At the PBEsol level, trigonal cesium zirconium bromide (Cs2ZrBr6) (#164) (remark: doubtful) shows a hole mass (harmonic mean over directions) of 1.351 m_e.